Calculated properties

CdMg$_{3}$Te$_{4}$ (space group P-43m), substitutional Ni impurity at the Cd site (NiCd), ordered phase of the alloy; HSE06 (remark: this method missed its lab check on levels); emission width at 300 K (hole capture at charge -1) 0.25 eV
Zn$_{7}$MgSe$_{8}$ (space group F-43m), substitutional C impurity at the Zn site (CZn), ordered alloy, 24g site, 4 Se neighbours at a mean 2.46 Å; DD-RSH-CAM; emission width at 300 K (hole capture at charge 0) 0.48 eV